Simulation summary

DFT (r2SCAN) gives a 2D sheet of Bi₂Sb₄Se₆Te₃ (space group C2/m, #12) (1 monolayer) an electron affinity of 4.62 eV.
DFT (r2SCAN) gives the (010) KCNS surface (space group Pbcm, #57) (13.1 Å thick film) a mean distance to the nearest neighbour of 1.714 Å, a distance between the film's outermost nuclei of 12.09 Å and a shortest distance between two atoms of 1.174 Å.
PBE+D3(BJ) predicts that a 2D sheet of Sb₄S₃Te₃ (space group Cm, #8) (1 monolayer) has a cleavage energy of 0.38 J/m2.
DFT (PBE) predicts that the (110) ScTaO₄ surface (space group I4₁md, #109) (4.8 Å thick film) has an ionization potential of 7.98 eV.
MACE-MPA-0+D3(BJ) (machine-learned potential) gives a neutral H vacancy (V(H)) in alpha-PbO2-type MgH₂ (24-atom supercell, H-rich conditions) a formation energy of 1.22 eV.
DFT (LDA) gives the (010) α-V₂O₅ surface (space group Pmmn, #59) (5.8 Å thick film) an ionization potential of 6.89 eV.
DFT (PBE) gives the (0001) surface of A-type Y2O3 (space group P-3m1) (11.8 Å film) a surface energy of 0.71 J/m2. When Y2O3 (cubic, Ia-3) is measured, the mean surface energy is 1.66 J/m² (surface enthalpy).
DFT (PBE) predicts that Si-site Bi (Bi(Si)) (site 2 of 2) in SnSi₂Ge₃ (space group P3m1, #156) (1 in every 8 substituted) has a substitution energy of 0.78 eV.